Simulation summary

Crystal  System  Theory  Remark  Result
dried a-SiO2 with strained, exposed Si sites and 1.4 free OH/nm²  reaction aniline → NHPh* + H* (by N-H scission, opening one of the surface's Si-O bonds), 1.45 nm² periodic slab, gas held at 10 Pa  transition-state theory on r2SCAN+rVV10  this method missed its lab check on sticking probabilities; one patch of a glass that a learned potential made; the slab has a lower form  Arrhenius activation energy at 250 °C, relative to the adsorbed state 0.59 eV; log10 of the first-order pre-exponential factor for reaction of the adsorbed species in s⁻¹ at 250 °C 13.1; log10 of the first-order rate constant for reaction of the adsorbed species, in s⁻¹, at 250 °C 7.4; log10 of the reverse rate constant in s⁻¹ at 250 °C 4.4; base-10 logarithm of the per-site forward rate in s⁻¹ at 250 °C, assuming no reverse reaction 4.4
clean W(110)  reaction [C5H4N]* + Mo(NtBu)2(NMe2)2 → NMe2* + [C5H4N]Mo(NtBu)2(NMe2)* (Mo(NtBu)2(NMe2)2 = bis(tert-butylimido)bis(dimethylamido)molybdenum) at a full inhibitor layer of pyridine (bound by pyridine → C5H4N* + ½ H2; 4.7 per nm²), 1.48 nm² periodic slab, gas held at 10 Pa  transition-state theory on optB88-vdW//r2SCAN+rVV10  not checked against measurements; from a constrained structure, not a true saddle; with estimated vibrations  Arrhenius activation energy at 250 °C, relative to the adsorbed state 5.87 eV; log10 of the first-order rate constant for reaction of the adsorbed species, in s⁻¹, at 250 °C -47.3; log10 of the reaction probability at 250 °C -58.8
a-Si3N4 slab terminated by NH2 (4.3 nm⁻²) and NH (4.3 nm⁻²)  reaction N-H* + Hf(OiPr)4 → N-Hf(OiPr)3* + iPrOH (Hf(OiPr)4 = tetraisopropoxohafnium) at a full inhibitor layer of acetylacetone (enol) (bound by Hacac + NH2* → C5H7O2* + NH3; 3.4 per nm²), 1.16 nm² periodic slab, gas held at 10 Pa  transition-state theory on ωB97M-V//r2SCAN+rVV10  not checked against measurements; crowded by its periodic images; from a constrained structure, not a true saddle; its edge-sharing tetrahedra may be unusually reactive; one patch of a glass that a learned potential made; the slab has a lower form; with estimated vibrations  Arrhenius activation energy at 250 °C, relative to the adsorbed state 5.34 eV; log10 of the first-order rate constant for reaction of the adsorbed species, in s⁻¹, at 250 °C -38.3
amorphous HfO2 with 6.7 OH/nm²  reaction O-H* + HfCpCl3 → O-HfCl3* + CpH (HfCpCl3 = trichloro(cyclopentadienyl)hafnium), 1.19 nm² periodic slab, gas held at 10 Pa  transition-state theory on r2SCAN+rVV10  this method missed its lab check on sticking probabilities; one patch of a glass that a learned potential made  Arrhenius activation energy at 250 °C, relative to the adsorbed state 1.01 eV; log10 of the first-order pre-exponential factor for reaction of the adsorbed species in s⁻¹ at 250 °C 13.4; log10 of the first-order rate constant for reaction of the adsorbed species, in s⁻¹, at 250 °C 3.7; log10 of the reverse rate constant in s⁻¹ at 250 °C 8.8; log10 of the reaction probability at 250 °C 0.0
clean Cu(111)  reaction [C6H6N]* + HfCp(NMe2)3 → NMe2* + [C6H6N]Hf(C5H5)(NMe2)2 (HfCp(NMe2)3 = (cyclopentadienyl)tris(dimethylamido)hafnium) at a full inhibitor layer of aniline (bound by aniline → C6H6N* + ½ H2; 5.4 per nm²), 1.48 nm² periodic slab, gas held at 10 Pa  transition-state theory on r2SCAN+rVV10  not checked against measurements; a surface atom is drawn up, over an unknown barrier; an inhibitor lifts off the surface, over an unknown barrier; from a constrained structure, not a true saddle; with estimated vibrations  Arrhenius activation energy at 250 °C, relative to the adsorbed state 3.00 eV; log10 of the first-order pre-exponential factor for reaction of the adsorbed species in s⁻¹ at 250 °C 12.7; log10 of the first-order rate constant for reaction of the adsorbed species, in s⁻¹, at 250 °C -16.2; log10 of the reaction probability at 250 °C -30.3
bare TiN(100)  reaction [C4H7O]* + Mo(cht)(CO)3 → [C4H7O]Mo(cht)(CO)2* + CO (Mo(cht)(CO)3 = tricarbonyl(cycloheptatriene)molybdenum) at a full inhibitor layer of butanal (bound by butanal → C4H7O* + ½ H2; 5.6 per nm²), 1.78 nm² cell, gas at 10 Pa  transition-state theory on rev-vdW-DF2//r2SCAN+rVV10  not checked against measurements; a spectator ligand has slipped on or left its metal; its electronic state is in doubt; with estimated vibrations  Arrhenius activation energy at 250 °C, relative to the adsorbed state 3.24 eV; log10 of the first-order rate constant for reaction of the adsorbed species, in s⁻¹, at 250 °C -20.4
amorphous Al2O3 with 7.2 OH per nm²  reaction [C6H13S]* + MoCl5 → Cl* + [C6H13S]MoCl4 at a full inhibitor layer of hexanethiol (bound by HexSH + OH* → C6H13S* + H2O; 4.5 per nm²), 1.11 nm² cell, gas at 10 Pa  transition-state theory on HSE06-D3(BJ)//r2SCAN+rVV10  not checked against measurements; from a constrained structure, not a true saddle; its electronic state is in doubt; one patch of a glass that a learned potential made; the slab has a lower form; the top may be a constrained point on the way into the layer; with estimated vibrations  Arrhenius activation energy at 400 °C, relative to the adsorbed state 0.76 eV; log10 of the first-order rate constant for reaction of the adsorbed species, in s⁻¹, at 400 °C 4.7; log10 of the reaction probability at 400 °C -8.7
clean Ru(0001)  reaction WCl5 → WCl3* + Cl* + Cl* (in which further bonds part too), 1.01 nm² periodic slab, gas held at 10 Pa  transition-state theory on optB88-vdW//r2SCAN+rVV10  r2SCAN+rVV10 missed its lab check on sticking probabilities  Arrhenius activation energy at 250 °C, relative to the adsorbed state 0.17 eV; log10 of the first-order rate constant for reaction of the adsorbed species, in s⁻¹, at 250 °C 11.1; log10 of the reaction probability at 250 °C 0.0
Si(100)-(2×1) with two Cl per dimer, one on each dimer atom  reaction Cl* + SiH3Me → H* + SiH2MeCl (SiH3Me = methylsilane), 1.18 nm² periodic slab, gas held at 10 Pa  transition-state theory on HSE06-D3(BJ)//r2SCAN+rVV10  r2SCAN+rVV10 missed its lab check on sticking probabilities  Arrhenius activation energy at 250 °C, relative to the adsorbed state 1.42 eV; log10 of the first-order rate constant for reaction of the adsorbed species, in s⁻¹, at 250 °C -2.8; log10 of the reverse rate constant in s⁻¹ at 250 °C -0.6; log10 of the reaction probability at 250 °C -16.1
θ-TaN(0001), with a full layer of NH in the places of the next N  reaction N-H* + HfCl4 → N-HfCl3* + HCl, 0.89 nm² periodic slab, gas held at 10 Pa  transition-state theory on rev-vdW-DF2//r2SCAN+rVV10  this method missed its lab check on sticking probabilities; its electronic state is in doubt  Arrhenius activation energy at 250 °C, relative to the adsorbed state 0.29 eV; log10 of the first-order rate constant for reaction of the adsorbed species, in s⁻¹, at 250 °C 10.3; log10 of the reverse rate constant in s⁻¹ at 250 °C 7.0; log10 of the reaction probability at 250 °C 0.0